Simulation summary

Task: estimate the LAK on r2SCAN geometries result for an O atom (bonded to 1 In and 2 Zn; 2.87 Å from the defect) at an O vacancy (charge +2; the missing O was bonded to 1 In, 1 Ga and 1 Zn; nearest metals Zn at 2.1 Å, In at 2.5 Å, Ga at 3.0 Å, Ga at 3.1 Å and Ga at 3.5 Å) in a-InGaZnO4 obtained at a quenching rate of 270 K ps⁻¹ (remark: such values missed their lab check; a learned potential made the glass).
Answer: ¹⁷O C_Q -2.56 MHz